Simulation summary

crystal	symmetry	case	method	remark	result
Cr3PdN	Pm-3m	-	rMS-RPBEl	not the ground state; doubtful	average DOS within approximately ±0.4 eV of the Fermi level 1.194 states/eV per atom
Ba2MgAl3Ge4	P-4m2	neutral Ge monovacancy (site 2 of 3), 30 atoms per supercell	BLYP	-	average DOS within approximately ±0.4 eV of the Fermi level 0.267 states/eV per atom
ε-indium monoselenide	P-6m2	2D sheet, 3 monolayers	rev-vdW-DF2	-	electron effective mass m* 0.13 m0
Mg2HgZn2Te5	Imm2	(100) surface, 8.9 Å film	HISS	-	computed Eg^dir 2.825 eV
LiCaGaF6	P312	-	GGA-PBEsol	-	single-crystal elastic constant C33 97.78 GPa; single-crystal elastic constant C44 45.35 GPa; Hill-averaged Poisson ratio 0.290; isotropic aggregate VP 5.632 km/s; shear sound speed (polycrystalline) 3.063 km/s; Debye characteristic temperature from elastic data 443.0 K
CaLaPd2As2	P-3m1	-	PET-OMat-S (machine-learned potential)	without LO-TO splitting	ω_max(Γ) 209 cm⁻¹
Mg4Sc5Au	P4/mmm	-	HSEsol	-	average DOS within approximately ±0.4 eV of the Fermi level 0.678 states/eV per atom
ordered Si0.5Ge0.3Sn0.2	Imm2	-	HSE06	-	computed largest energy gap near the Fermi level 0.561 eV; computed HOMO-LUMO gap 0.561 eV
HfNiCuIn	F-43m	Sc substituting for Hf, 1 in 8	HSE12	doubtful: the average over energy may be far from the value at the Fermi level itself, and can even change the other way	average DOS within approximately ±0.4 eV of the Fermi level 0.264 states/eV per atom
Sr4BiBr5	C2/m	(100) surface, film thickness 9.2 Å	GGA-PBEsol	-	E_vac − E_CBM 2.07 eV
ordered Hf0.6Ti0.4Se1.8Te0.2	P3m1	neutral Se monovacancy (site 1 of 9), 45 atoms per supercell, pure elements as reference	r2SCAN+D3(BJ)	-	E_form 4.12 eV
FeCo2Al3	P4/mmm	(110) surface, 6.0 Å film	r²SCAN	doubtful	specific surface energy 2.08 J m⁻²
SrZn2In	R3m	-	BEEF-vdW	-	average DOS within approximately ±0.4 eV of the Fermi level 0.490 states/eV per atom
fergusonite lutetium niobate	-	P atom occupying an O lattice site (4-fold site), with 12.5% phosphorus	HSE06	-	lattice parameter a 7.409 Å; lattice parameter b 11.51 Å; lattice constant c 5.230 Å; mean separation between the doped site and its nearest neighbour (NN) 2.508 Å; relative change in mean atomic volume 12.36 %
Cs2Mg2Zn6As5P	Fmm2	-	LDA	doubtful: it includes the strain energy of another functional's geometry	ΔEf -0.35 eV/atom
antifluorite lithium oxide	-	(311) surface, film thickness 9.7 Å	LDA	doubtful: it includes the strain energy of another functional's geometry	specific surface energy 1.73 J m⁻²
CuGa2Te4	I-42m	(101) surface, film thickness 10.3 Å	GGA-PBEsol	-	specific surface energy 0.45 J m⁻²
Cd2GeAs4	Pnma	Pb atom occupying a Ge lattice site, 1 out of 4	B1WC	-	computed largest energy gap near the Fermi level 0.736 eV; computed HOMO-LUMO gap 0.736 eV
Rh3Pd	P4/mmm	-	PET-OMat-S (machine-learned potential)	-	ΔEf 0.04 eV/atom
ZrIn2Ga	P4/mmm	Ta atom occupying a Zr lattice site, 1 out of 8	AM05	-	average DOS within approximately ±0.4 eV of the Fermi level 0.436 states/eV per atom
AuCu2Ag4In2	Cm	-	GGA-PBEsol	-	ΔEf -0.03 eV/atom
SrSiAs2	-	(110) thin film, thickness ≈ 10 Å, indices referred to the ordered cell, Bi substituted for the outermost As	HLE16	-	E_vac − E_CBM 3.96 eV
copper germanium telluride	Cm	Pb atom occupying a Ge lattice site, 1 out of 5	optB88-vdW	-	average DOS within approximately ±0.4 eV of the Fermi level 0.295 states/eV per atom
TiSe5	Cmcm	Bi atom occupying a Se lattice site (3-fold site), with 3.33% bismuth	LDA	doubtful	total magnetic moment per cell 0.000 Bohr magnetons; largest on-site spin moment 0.000 Bohr magnetons